DFT results

| crystal | system | method | remark | result |
|---|---|---|---|---|
| a rearranged form of bare β-Si3N4(0001), after replacing 2.0 N per nm² by 3 Cl each | 1.50 nm² cell | HSE06//r2SCAN+rVV10 | a rebuilt layer, which a real surface needn't reach | energy of the highest occupied electronic state in the slab's upper half, with the vacuum level at zero -7.67 eV; lowest empty level of the top half of the slab, measured from vacuum -1.80 eV |
| one Mo atom adsorbed on two Re monolayers grown pseudomorphically on Ru(0001) | - | transition-state theory on PBEsol with r2SCAN+rVV10's prefactor | not checked against measurements; the added element's arrangement is assumed | hopping rate per path in the easiest direction at 25 °C 1.2e+06 s⁻¹; hopping rate per path in the easiest direction at 100 °C 2.3e+07 s⁻¹; hopping rate per path in the easiest direction at 250 °C 6.3e+08 s⁻¹; hopping rate per path in the easiest direction at 400 °C 4e+09 s⁻¹ |
| heterostructure of monolayer SnS$_2$ on polar monolayer CuInP$_2$Se$_6$ | √3×√3 on 1×1, 30° twist, polar layer lattice-matched by strain, its polarization P directed toward SnS$_2$, contact at its Cu-side surface | HSE06 on r2SCAN+rVV10 geometries | not checked against measurements | valence band offset (SnS$_2$ VBM minus polar-layer VBM) -1.376 eV; SnS$_2$ VBM vs. vacuum below the polar layer -7.682 eV; CBO (SnS$_2$ CBM minus polar-layer CBM) -1.383 eV; SnS$_2$ CBM referenced to the vacuum level on the polar-layer side -5.186 eV |
| bond scission of adsorbed CH$_2$C(C)CH that gives CH$_2$CC* and CH* on the Al-terminated (100) surface of RuAl | - | harmonic transition-state theory on optB88-vdW//rev-vdW-DF2 | the same calculation in rev-vdW-DF2 missed its lab check on barriers | log10(k$_f$/s⁻¹) at 200 °C 0.7; log10(k$_f$/s⁻¹) at 300 °C 3.1; log10(k$_f$/s⁻¹) at 400 °C 4.7; log10 of the reverse rate constant in s⁻¹ at 300 °C, per site at unit coverages 3.1 |